Simulation summary

* Zr2S3Se [Pm]: r2SCAN+D3(BJ) mass per unit volume 4.256 g/cm³, avg. NN distance r_NN 2.558 Å, a-axis length 6.219 Å, cell length b 3.595 Å, c-axis length 6.566 Å, lattice angle β of the conventional cell 108.1 °